Computed values

| Formula | Symmetry | Case | Theory | Remark | Result |
|---|---|---|---|---|---|
| Be2SeTe | I-42d | Bi substituting for Te, 1 in 16 | r2SCAN+rVV10 | - | calculated largest gap near EF 1.744 eV; calculated gap between the highest occupied and lowest unoccupied levels 0.307 eV |
| 2H-CuAlO2 | P63/mmc | Ru substituting for Al, 12.5% Ru | AM05 | - | net spin magnetisation per cell 1 Bohr magnetons; largest atomic spin magnetic moment 0.729 Bohr magnetons |
| Au4Cu4In | I4/m, #87 | (100) facet, d_slab = 16.1 Å | PBEsol | doubtful | density of states N(E) averaged over approximately EF ± 0.2 eV 0.325 states/eV per atom |
| W2N3 | P6_3/mmc, #194 | freestanding sheet, 2-layer-thick film | HSE12s | - | electron work function 7.61 eV |
| La3ScAs4Te4 | Pm, #6 | - | vdW-DF3-opt2 | doubtful: the gap is so narrow that the bands may be crossed or inverted | calculated band gap 0.06 eV |
| Sr2HFCl2 | P-4m2, #115 | Se substituting for Cl (SeCl), 1 in every 16 substituted | HSE06 | doubtful: two programs disagree under PBEsol | largest atomic spin magnetic moment 0.677 Bohr magnetons |
| Ca2Ni3AgSb4 | P-4m2, #115 | neutral vacancy on the Sb sublattice (VSb) (site 2 of 3), 30 atoms/cell | HSE06 | - | density of states N(E) averaged over approximately EF ± 0.4 eV 0.388 states/eV per atom |
| Ba2IrO4 | I4/mmm | P substituting for Ir, 1 in 5 | PBEsol | - | ΔE_sub -4.00 eV |
| Mg5Zr4 | I4/mmm, #139 | (100) facet, d_slab = 9.8 Å | LDA | - | calculated band gap 0.00 eV |
| Hf2Nb3C2N3 | C2/m, #12 | (100) facet, d_slab = 9.2 Å | r2SCAN+SOC | doubtful: it includes the strain energy of another functional's geometry | γ_surf 3.67 J/m2 |
| Mo5Cr3N8 | P3m1 | - | r2SCAN+rVV10 | - | ΔHf -0.56 eV/atom |
| Ba4Ti3O10 | Fmm2, #42 | P substituting for O (PO) (site 2 of 4), 1 in every 20 substituted | r2SCAN+rVV10 | - | net spin magnetisation per cell 1 Bohr magnetons; largest atomic spin magnetic moment 0.715 Bohr magnetons |
| ScZnIn | P6_3mc, #186 | (11-20) facet, d_slab = 8.9 Å | BEEF-vdW | doubtful: it includes the strain energy of another functional's geometry | γ_surf 1.12 J/m2 |
| RuAgCu2 | P3m1 | (11-20) surface, 8.0 Å film | PET-OMat-S (machine-learned potential) | - | γ_surf 1.39 J/m2 |
| Ru12Al2Ga | I4/m, #87 | - | PET-OMat-S (machine-learned potential) | - | ΔHf -0.04 eV/atom |
| CsCl-type LiPb | - | neutral Li on the Pb site (LiPb), 32 atoms/cell | r2SCAN+rVV10 | - | density of states N(E) averaged over approximately EF ± 0.4 eV 0.327 states/eV per atom |
| AgInSe2O8 | C2/m, #12 | neutral Se interstitial (Se_i), pure-element reservoirs, 36-atom supercell | HSE06 | - | E_f 1.18 eV |
| ordered MoVS1.5Se2.5 | Pm, #6 | Ta substituting for vanadium (Ta_V) (site 2 of 2), 1 in every 4 substituted | BEEF-vdW | doubtful: it includes the strain energy of another functional's geometry | ΔE_sub -0.39 eV |
| Pb3Sn3SSe5 | P3m1, #156 | - | r2SCAN | - | unit cell dimension a 4.278 Å; cell parameter along the c axis 21.32 Å |
| ordered Ga0.625Al0.375Te0.125Se0.875 | P3m1, #156 | Sb substituting for Se (SbSe) (site 4 of 7), 3.57% Sb substitution | r2SCAN+D3(BJ)-ATM | doubtful: the moment doesn't fit the electron count, so bands are partly filled on this k-mesh | calculated largest gap near EF 0.852 eV; calculated gap between the highest occupied and lowest unoccupied levels 0.000 eV |
| In2MnZr2S6 | C2/m, #12 | (010) facet, d_slab = 10.9 Å | PBEsol | not the ground state | magnetic moment 0.45 Bohr magnetons per atom |
| BaVN3 | Cmcm | (100) surface, 4.2 Å film | PBEsol+DMFT | - | largest local d moment surviving at long times in the paramagnet 0.164 Bohr magnetons; maximum instantaneous local moment of a d shell 1.695 Bohr magnetons |
| Zr2Ni3Sn2 | R3m, #160 | (11-20) facet, d_slab = 10.9 Å | HISS | - | electron work function 4.15 eV |
| Ru2Cu3Al10 | P-1, #2 | neutral vacancy on the Al sublattice (VAl) (site 1 of 5), 30 atoms/cell | PBEsol | - | density of states N(E) averaged over approximately EF ± 0.4 eV 0.437 states/eV per atom |